According to PBEsol ΔSCF on r2SCAN+rVV10 geometries, a surface O atom (bonded to H and 2 Hf, and to Hf of the adsorbate; 1.1 Å below the adsorbate-free surface's top heavy atom) beside the adsorbed product of the step O-Hf(NEtMe)3* + H2O → O-Hf(NEtMe)2(OH)* + HNEtMe (earlier: Hf(NEtMe)4 binds at O-H and loses NEtMe as HNEtMe) on amorphous HfO2 with 6.7 OH per nm² (coverage 0.84 per nm²) (remark: its lab check passed, but had no case like this; one small patch, and a learned potential made the glass; the product may have lower forms) has a core-level O 1s binding energy (from the vacuum level of the adsorbate-free surface, calibrated to one measured line) of 536.69 eV and a core-level O 1s binding-energy shift (relative to the substrate's own line) of 2.18 eV.

According to HSE06 ΔSCF on r2SCAN+rVV10 geometries, a surface O atom (bonded to H and Si, and to Ga of the adsorbate; donating an H bond to O; 0.1 Å below the adsorbate-free surface's top heavy atom) beside the adsorbed product of the step O-GaMe2* + NH3 → O-GaMe(NH2)* + CH4 (earlier: GaMe3 binds at O-H and loses Me as CH4) on (101) face of alpha-cristobalite SiO$_2$ carrying 4.9 hydroxyls per square nanometre as single silanols (coverage 0.61 per nm²) (remark: its lab check passed, but had no case like this; the product may have lower forms) has a core-level O 1s binding energy (from the vacuum level of the adsorbate-free surface, calibrated to one measured line) of 539.42 eV and a core-level O 1s binding-energy shift (relative to the substrate's own line) of 1.47 eV.

According to r2SCAN ΔSCF on r2SCAN+rVV10 geometries, a surface O atom (bonded to H and 2 Al, and to Si of the adsorbate; level with the adsorbate-free surface's top heavy atom) beside the adsorbed product of the step O-H* + O-SiCl3* → (O)2SiCl2* + HCl (earlier: SiCl4 binds at O-H and loses Cl as HCl) on hydroxylated α-Al$_2$O$_3$(0001) surface with 15.3 bridging OH groups per nm² (coverage 0.73 per nm²) (remark: its lab check passed, but had no case like this; the product may have lower forms) has a core-level O 1s binding energy (from the vacuum level of the adsorbate-free surface, calibrated to one measured line) of 536.62 eV, a core-level O 1s binding-energy shift (relative to the substrate's own line) of 2.38 eV, an initial-state part of the O 1s shift (relative to the substrate's own line) of 1.95 eV and a final-state (screening) part of the O 1s shift (relative to the substrate's own line) of 0.43 eV.